First-principles data

TASK on r2SCAN geometries gives Si3Ge (P-4m2) with a substitutional Te concentration of 2.5×10²⁰/cm³ (0.694% of Si lattice sites) (ordered alloy host, neutral dopants in a periodic supercell, site with 2 Si and 2 Ge neighbors, lattice fixed at undoped r2SCAN values, C2v site, without spin-orbit coupling) (remark: not checked against measurements; another form is close in energy, and other methods may prefer it; its carriers are neither clearly free nor bound) a change in VBM energy due to doping, with the host atom cores as reference of -0.026 eV, a retained spectral weight at the valence band maximum (VBM) of 98 %, a projection of the VBM state onto Te of 0.6 %, a CBM energy of the doped crystal relative to the pristine CBM, after alignment at the host cores of -0.056 eV, an unfolded spectral weight of the conduction band minimum of 98 % and a Te share of the CB edge of 1.9 %. HSE06 on r2SCAN geometries predicts that MgZnO2 (Pmc21) with 12.5% of the Mg sites occupied by Hf (2.6×10²¹ cm⁻³) (ordered alloy, periodic neutral dopants, undoped r2SCAN lattice, site symmetry m, no SOC) (remark: not checked against measurements; the host is distorted throughout the cell) has a change in VBM energy due to doping, with the host atom cores as reference of -0.185 eV, a retained spectral weight at the valence band maximum (VBM) of 74 % and a projection of the VBM state onto Hf of 0.3 %. r²SCAN predicts that Sc-doped InGaZnO4 (R3m, 11.1% of Zn sites substituted, 1.4×10²¹ cm⁻³) (crystal with separate Ga and Zn layers, neutral dopants in a periodic supercell, undoped r2SCAN lattice parameters, without SOC) (remark: not checked against measurements) has a change in VBM energy due to doping, with the host atom cores as reference of -0.169 eV, a retained spectral weight at the valence band maximum (VBM) of 77 %, a projection of the VBM state onto Sc of 0.6 %, a CBM energy of the doped crystal relative to the pristine CBM, after alignment at the host cores of 0.011 eV, an unfolded spectral weight of the conduction band minimum of 99 % and a Sc share of the CB edge of 0.7 %. LAK on r2SCAN geometries predicts that F-43m ZnTe containing 5.6×10²⁰ cm⁻³ of Cu_Zn defects (3.12% of Zn sites) (ordered neutral dopants, r2SCAN+rVV10 lattice parameters of the pristine host, spin-orbit coupling neglected) (remark: not checked against measurements) has a change in VBM energy due to doping, with the host atom cores as reference of 0.151 eV, a retained spectral weight at the valence band maximum (VBM) of 86 %, a projection of the VBM state onto Cu of 12 %, a CBM energy of the doped crystal relative to the pristine CBM, after alignment at the host cores of 0.036 eV, an unfolded spectral weight of the conduction band minimum of 98 % and a Cu share of the CB edge of 0.4 %. r²SCAN predicts that AlN (space group P63mc) with 1.39% Sn occupancy of the Al sites (6.7×10²⁰ Sn atoms per cm³) (periodically doped with neutral impurities, r2SCAN cell parameters from before doping, excluding SOC) (remark: not checked against measurements) has a change in VBM energy due to doping, with the host atom cores as reference of -0.007 eV, a retained spectral weight at the valence band maximum (VBM) of 95 %, a projection of the VBM state onto Sn of 0.7 % and a spin splitting at the top of the valence band (E_minority − E_majority) of 0.022 eV. TASK on r2SCAN geometries predicts that S-substituted AlAs (F-43m, As-site dopant fraction 6.25%, dopant concentration 1.4×10²¹ cm⁻³) (periodically doped with neutral impurities, r2SCAN cell parameters from before doping, excluding SOC) (remark: not checked against measurements) has a change in VBM energy due to doping, with the host atom cores as reference of -0.108 eV, a retained spectral weight at the valence band maximum (VBM) of 93 %, a projection of the VBM state onto S of 1.4 %, a CBM energy of the doped crystal relative to the pristine CBM, after alignment at the host cores of -0.138 eV, an unfolded spectral weight of the conduction band minimum of 99 % and a S share of the CB edge of 4.9 %. r²SCAN predicts that F-43m AlAs containing 6.8×10²⁰ cm⁻³ of Zn_Al defects (3.12% of Al sites) (periodically doped with neutral impurities, r2SCAN cell parameters from before doping, excluding SOC) (remark: not checked against measurements) has a change in VBM energy due to doping, with the host atom cores as reference of 0.109 eV, a retained spectral weight at the valence band maximum (VBM) of 93 %, a projection of the VBM state onto Zn of 3.2 %, a CBM energy of the doped crystal relative to the pristine CBM, after alignment at the host cores of 0.064 eV, an unfolded spectral weight of the conduction band minimum of 99 % and a Zn share of the CB edge of 1.2 %.